Computed values

[rev-vdW-DF2] the reaction cyclo[CCHCHCHCHCH]* → CHCHCHCHCHC* on Al/Ru-terminated RuAl(110): length of the breaking C-C bond at the TS = 2.13 Å, modulus of the imaginary harmonic frequency of the transition structure on a rigid slab = 235 cm^-1, Bader charge on the adsorbate in the transition state (net) = -1.65 e, ΔE_ZPE‡ for the forward reaction = -0.07 eV
[rev-vdW-DF2] CH2CH(ads) → CH2(ads) + CH(ads) on η2-phase CuAl(001), Al/Cu-terminated, Miller indices referred to axes b < c < a: length of the breaking C-C bond at the TS = 2.10 Å, modulus of the imaginary harmonic frequency of the transition structure on a rigid slab = 397 cm^-1, Bader charge on the adsorbate in the transition state (net) = -2.01 e, ΔE_ZPE‡ for the forward reaction = -0.06 eV